First-principles data

Within r²SCAN+rVV10, monoclinic Cu1 Rb1 Se4 U1 (P21/m) is found to have a volume magnetization μ_0M of 0.096 T and a degree of spin polarisation at the Fermi energy of 52 %.

Within r2SCAN, tetragonal Ge2 La1 Mg1 Zn1 (I-4m2) is found to have an Im ε_inter at ħω = 3 eV of 16 and an Im ε_inter at ħω = 5 eV of 9.5.

orthorhombic NH4Al(CO3)(OH)2 (Pnma) was studied in r²SCAN+rVV10, where its shear modulus equals 17.5 GPa, its Young's modulus E equals 47.0 GPa, its Poisson's ratio ν equals 0.35, its theoretical density equals 2.11 g/cm³, its bulk modulus equals 43.6 GPa and its universal anisotropy index A^U equals 5.0.

C16H32Cl2Ga2N2O2 (P-1) was studied in r²SCAN+SOC, where its energy separation of the spin-split valence bands equals 0.00 meV, its coefficient α of the SOC-induced valence-band spin splitting equals 0.00 eV Å, its conduction-band spin splitting equals 0.00 meV and its CB spin-splitting coefficient α equals 0.00 eV Å.

RuPtZnAl (F-43m) was studied in r2SCAN, where its Im ε_inter at ħω = 3 eV equals 9.9 and its Im ε_inter at ħω = 5 eV equals 6.6.

monoclinic Ge2 Pt1 Sr2 (C2/m) was studied in r2SCAN, where its plasma frequency ω_p equals 3.14 eV, its root-mean-square Fermi velocity equals 4.61 ×10⁵ m/s, its figure of merit ρ_0λ equals 25.1 ×10⁻¹⁶ Ω m², its minimum plasma frequency equals 1.84 eV, its maximum plasma frequency equals 4.24 eV and its ρ_0λ along the best axis equals 14.3 ×10⁻¹⁶ Ω m².

monoclinic Au1 In1 Sb2 (P2/m) was studied in r²SCAN+rVV10, where its n(Au 5d) per atom summed over filled states equals 9.6, its E_F-referenced center of mass of the occupied Au 5d partial DOS equals -5.18 eV, its n(In 5s) per atom summed over filled states equals 1.6, its E_F-referenced center of mass of the occupied In 5s partial DOS equals -4.71 eV, its n(In 5p) per atom summed over filled states equals 1.6 and its n(Sb 5s) per atom summed over filled states equals 1.7.

tetragonal Ca1 S2 Y1 (P4/mmm) was studied in r2SCAN, where its Im ε_inter at ħω = 3 eV equals 0.22 and its Im ε_inter at ħω = 5 eV equals 4.7.

Within r²SCAN+rVV10, tetragonal Fe1 Rb4 Se4 (P42/nmc) is found to have a density of states at the Fermi level of 0.26 per eV per atom.

orthorhombic Ba1 Pt2 Zn5 (Immm) was studied in r2SCAN, where its optical dielectric constant (real part, 633 nm) equals -12 and its imaginary part of the dielectric function at 633 nm equals 16.

orthorhombic Ag5 Bi1 Sc6 (Immm) was studied in r2SCAN, where its density of states at the Fermi level equals 0.77 per eV per atom.

Within r2SCAN, monoclinic Ca1 F6 Pd2 (C2/c) is found to have a calculated bandgap of 1.0 eV.